DFT results

compound & symmetry & case & method & result & experimental value \\
\hline
CdBiSb & P1, triclinic & - & r²SCAN+rVV10 & ρ 8.46 g/cm³; energy above the lowest-energy combination of other phases 116 meV/atom; cohesion energy 2.14 eV per atom; density of states at the Fermi level 0.38 per eV per atom & - \\
La2Pt3GaSi4 & Ibam & (021) surface & r²SCAN & surface formation energy 1.32 J/m2 & - \\
ZrSn2F8 & P-1, triclinic & - & r²SCAN+rVV10 & compression modulus 22 GPa & - \\
Hf2Zr2O & P4/mmm & - & r²SCAN & ρ 9.98 g/cm³; energy above the lowest-energy combination of other phases 55 meV/atom; cohesion energy 6.55 eV per atom; density of states at the Fermi level 0.67 per eV per atom & - \\
MgCd4Te5 & I-4m2, tetragonal & - & r²SCAN & mean atomic volume 35.0 Å³/atom & - \\
GeSiSe3 & C2/m, monoclinic & - & r²SCAN+D4 & sliding barrier ΔE_slide 2.01 meV/Å² & - \\
SrCoAsH & P4/nmm & - & r²SCAN & elastic shear modulus 43 GPa; Young's modulus 105 GPa & - \\
Ti16Sn8O47Te & Cm, monoclinic & - & r²SCANh & calculated E_g 1.42 eV & - \\
TlSc4Se3 & R-3m, rhombohedral & - & r²SCAN & elastic shear modulus 38 GPa; Young's modulus 99 GPa & - \\
Ti8CN7 & Fm-3m, cubic & - & GGA-PBEsol & ρ 5.47 g/cm³; energy above the lowest-energy combination of other phases 1 meV/atom; density of states at the Fermi level 0.38 per eV per atom & - \\
PaTiTc2 & Fm-3m & - & r²SCAN & ρ 11.34 g/cm³; energy above the lowest-energy combination of other phases 107 meV/atom; cohesion energy 6.26 eV per atom; density of states at the Fermi level 0.92 per eV per atom & - \\
CaPtIn2 & Cmcm, orthorhombic & - & r²SCAN & compression modulus 75 GPa & - \\
In3AlAs4 & I-42m, tetragonal & - & r²SCAN+rVV10 & ρ 5.24 g/cm³; energy above the lowest-energy combination of other phases 3 meV/atom; cohesion energy 3.41 eV per atom & - \\
β-gallium(III) selenide & Cc, monoclinic & - & HSE & calculated minimum direct band gap 2.11 eV; calculated fundamental gap including spin–orbit effects 2.05 eV & band gap = 1.98 eV (β, 300 K, electrical), band gap = 2.04 eV (β, 77 K, indirect, electroabsorption) \\
CdZn4Te4S & Imm2, orthorhombic & - & derived from HSE06, and from the study of doping limits (r²SCAN+rVV10, against HSE06's band edges) & width of the Fermi-level window between the doping limits 2.39 eV & - \\
Th3Pd4 & R-3 & (11-20) surface & r²SCAN+rVV10 & work function Φ 3.55 eV & - \\